HSE06 ΔSCF on r2SCAN+rVV10 geometries predicts that a surface Al atom (bonded to F and 4 O, and to Cl of the adsorbate; 1.8 Å below the adsorbate-free surface's top heavy atom) beside intact adsorbed SiH2Cl2 on amorphous Al2O3 with 7.2 F per nm² (coverage 0.90 per nm²) (remark: its lab check passed, but had no case like this; one small patch, and a learned potential made the glass; the surface is metastable, as it has a lower form) has a core-level Al 2p3/2 binding-energy shift (relative to the substrate's own line) of 0.71 eV.
rev-vdW-DF2//r2SCAN+rVV10 gives the removal of one surface atom as Al(g) on S-covered Al(111) at a coverage of 10.9 S atoms/nm², starting from the clean surface (periodic surface cell, 0.83 nm² in area) (remark: not checked against measurements; a rebuilt layer, which a real surface needn't reach; an upper bound) a removal energy (at the easiest site found, with any ligands taken from the surface) of 4.00 eV.
r2SCAN + Landauer transport predicts that the O interstitial at the 48.9° asymmetric Σ51 (1 -4 0)/(-10 -2 7) grain boundary in bcc Mo (stability rank 1 (of 121 sites, from the most stable down) by ML interatomic potential, 0.81 solute atoms per nm² of area) (remark: this method missed its lab check on pure metals' clean boundaries) has a specific resistance added to the clean boundary's of 0.052 fΩ m², a specific resistance of 1.07 fΩ m², a mean electron reflection probability (incident from the (1 -4 0) grain) of 57.6 %, a mean electron reflection probability (incident from the (-10 -2 7) grain) of 55.4 % and a Landauer conductance per area of 0.5277 ×10¹⁵ S/m².
DD-PBE0 on HSE06 geometries predicts that the Sb_Si–Zn_Si complex in diamond cubic silicon (charge 0, spin 1/2, about Cs symmetry, nucleus: Si with 1 Zn at 2.32 Å and 3 Si at 2.33 to 2.34 Å, 4.01 Å from the atom with the most spin) (remark: probably depends on the cell's size; rough, as it's sensitive to the k-mesh; the isotropic part lacks core polarization) has an isotropic ²⁹Si hyperfine coupling a of 8.17 MHz and an axial ²⁹Si hyperfine coupling b (A∥ = a + 2b) of -1.20 MHz.
BEEF-vdW + harmonic transition-state theory on rescaled rev-vdW-DF2 geometries and vibrations gives inward diffusion of C at the W(110) surface (1.8 C atoms/nm², from its most stable site on the surface to that up to 2.15 Å deep) a log10 of the rate constant in s⁻¹ (200 °C) of -12.0, a log10 of the rate constant in s⁻¹ (300 °C) of -7.7 and a log10 of the rate constant in s⁻¹ (400 °C) of -4.7.
rev-vdW-DF2 predicts that silicon adatom layer on the CoSi2(110) surface exposing both cobalt and silicon (slab area 1.21 × 10⁻¹⁴ cm² per cell) (remark: at best metastable in rev-vdW-DF2) has a work function (16.5 per nm²) of 4.36 eV and a mean Bader charge per adsorbate (16.5 per nm²) of 0.04 e.
scalar-relativistic ωB97M-V gives a free pair of neutral hydrogen and strontium atoms (ΔE = E_pair − ΣE_atom, lowest electronic state identified) (remark: not checked against measurements) an interaction energy (1.2 Å apart) of 5.227 eV, an interaction energy (1.3 Å apart) of 3.160 eV, an interaction energy (1.4 Å apart) of 1.632 eV, an interaction energy (1.5 Å apart) of 0.506 eV and an interaction energy (1.6 Å apart) of -0.310 eV.
LAK on r2SCAN geometries gives an In atom (bonded to 4 O; to 5 O without the defect; 3.89 Å from the defect) at an O vacancy (charge +2; the missing O was bonded to 1 In, 1 Ga and 2 Zn; nearest metals Zn at 2.1 Å, In at 2.5 Å, Ga at 2.6 Å, Zn at 2.7 Å and Zn at 3.5 Å) in amorphous In-Ga-Zn oxide (In:Ga:Zn = 4:2:3) (remark: such values missed their lab check, which had only other elements; a learned potential made the glass; includes a lasting rearrangement of the glass) a quadrupole coupling C_Q of ¹¹⁵In of 258 MHz.
RPBE gives the bcc Ta(110) / CsCl-type NiAl(110) junction (listed from the bottom up, matched at 6:4 surface cells, each crystal's close-packed rows turned from the last one's by 16°) (remark: the same calculation in r2SCAN missed its lab check; an idealized interface) a work of adhesion (between the lower Ta and the upper NiAl) of 3.24 J/m².
PBE0-D3(BJ)/SMD//B3LYP-D4 predicts that the reaction of the F⁻ anion with the silicon nitride model compound Si(NHSiH3)(OH)2-NHSiH3 to break the Si–N bond under aqueous conditions (1 M etchant, 3 more waters treated explicitly, associative channel) (remark: this method missed its lab check; the change with temperature is unreliable; ωB97M-V's Si-N barriers are far below those from measured etch rates) has a log10 of the Eyring rate per bond in s⁻¹ (80 °C, 1 mol/L of etchant) of 1.4.
RPBE on r2SCAN+rVV10 geometries predicts that one scandium atom on an unsupported, defect-free monolayer of 1T-ZrS2 (remark: not checked against measurements; assumes that the spin changes freely) has a barrier to pass through the sheet from where it lands of 2.53 eV.
ωB97M-V//ωB97X-D3(BJ) gives gas-phase fragmentation of the Ru(CO)4(PH3)⁻ anion to Ru(CO)3(PH3)⁻ and neutral CO (remark: not checked against measurements; the ion is at best metastable) a dissociation energy at 0 K of 0.29 eV.
CCSD(T) with measured sublimation enthalpies and rev-vdW-DF2's formation energy of the solid gives the reaction 3 Rh(C2H4)2Cp(g) + 4 SiH3N(CH3)2(g) → Rh3Si4(s) + 3 CpH(g) + 4 CH3NCH2(g) + 6 C2H4(g) + 13/2 H2(g) a reaction enthalpy at 298 K of 0.05 eV.
TASK on r2SCAN geometries gives Si3Ge:Ga (P-4m2, [Ga] = 2.5×10²⁰ cm⁻³, 2.08% of Ge sites) (atomically ordered alloy, neutral dopants on a regular lattice, r2SCAN cell of the dopant-free crystal, SOC off) (remark: not checked against measurements) a Fermi level below the valence band edge of 0.172 eV and a Fermi level below the conduction band edge of 0.892 eV.
DFT (PBEsol) predicts that the polar Pca2₁ phase of HfO2 with 3.12 cat.% Pb and compensating vacancies on 1.56% of O sites (σ = 0, single SQS configuration, Hf31PbO63) (remark: not checked against measurements) has a mean optical permittivity of 5.22.
HSE06 on r2SCAN geometries predicts that an O atom (bonded to 2 In and 1 Ga; to 1 In and 2 Ga without the defect; 1.96 Å from the defect) at an O vacancy (charge +2; the missing O was bonded to 2 In, 1 Ga and 1 Zn; nearest metals Zn at 1.9 Å, Ga at 2.0 Å, In at 2.3 Å, In at 3.1 Å and In at 3.6 Å) in low-density amorphous InGaZnO4 (5.24 g/cm³) (remark: such values missed their lab check; a learned potential made the glass; includes a lasting rearrangement of the glass) has a quadrupole coupling C_Q of ¹⁷O of 4.68 MHz.